[HSE06 + SOC] AgPSe3 [C2/m], electrons: maximum power factor per unit relaxation time (PF/τ) at room temperature = 17 ×10¹⁰ W/(m K² s), maximum power factor per unit relaxation time (PF/τ) at 600 K = 38 ×10¹⁰ W/(m K² s), maximum power factor per unit relaxation time (PF/τ) at 900 K = 50 ×10¹⁰ W/(m K² s)